First-principles data

r²SCAN gives monoclinic ordered Hf0.25Ti0.75Si (No. 6) (+2.4% axial strain in the [001] direction) a density of states within about 0.2 eV of the Fermi level of 0.271 states/eV per atom.

PBE gives orthorhombic HfZrSiGe (No. 47) a density of states within about 0.2 eV of the Fermi level of 0.421 states/eV per atom and a mean Fermi velocity of 4.242 10⁵ m/s.